{"compound": "tetragonal CdHgTe₂", "space_group": "P4̄m2", "method": "DFT (PBE)", "heat of formation [eV/atom]": -0.33}
{"compound": "orthorhombic CdMg₃Se₂Te₂", "space_group": "Pmmm", "method": "DFT (PBE)", "remark": "doubtful: the gap is so narrow that the bands may be crossed or inverted", "calculated minimum direct band gap [eV]": 0.293}
{"compound": "monoclinic Mo₄SeTe₇", "space_group": "Pm", "system": "(001) plane strained biaxially by -2.4%, remaining dimensions unchanged", "method": "SCAN", "remark": "doubtful", "hole eff. mass (directional harmonic avg.) [m0]": 0.740}
{"compound": "orthorhombic ReMo₃S₈", "space_group": "Pmm2", "system": "uniaxially strained by +3% along [100]", "method": "PBE+D3(BJ)", "volume per atom [Å3/atom]": 17.4}